Calculated properties

the SiH(SiH$_{3}$)$_{2}$-H + HO$_{2}$⁻ reaction (aqueous Si-H oxidation, cluster model of Si) (1 further explicit water, etchant at 1 mol/L, multistep oxidation) was studied in DLPNO-CCSD(T)/CBS//B3LYP-D4 plus ωB97M-V/SMD solvation (remark: this method missed its lab check; in ωB97M-V/SMD it lies below a neighboring minimum, so is no barrier from that side; with so few waters the separated reactants lie too high, so the etchant seems too reactive), where its Gibbs energy of the first transition state relative to the separated reactants (Si-O forms, 25 °C) equals 28.8 kJ/mol.

the aqueous cleavage of the Si-Cl bond of Si(OSiH3)3-Cl (a cluster model of SiO2 with leftover Cl) by F⁻ (with 3 extra explicit water molecules and 1 M etchant, via an associative route) was studied in ωB97M-V/SMD//B3LYP-D4 (remark: this method missed its lab check; in ωB97M-V/SMD it lies below a neighboring minimum, so is no barrier from that side), where its Gibbs energy of the first transition state relative to the separated reactants (Si-F forms, 25 °C) equals 35.9 kJ/mol.